Computed values

Compound, Space group, Method, Ti 3d partial density of states at the Fermi level per eV per Ti atom, V 3d partial density of states at the Fermi level per eV per V atom, Mo 4d partial density of states at the Fermi level per eV per Mo atom, Rh 4d partial density of states at the Fermi level per eV per Rh atom
TiVMoRh, "P4mm, No. 99", DFT (r2SCAN), 0.29, 0.50, 0.20, 0.39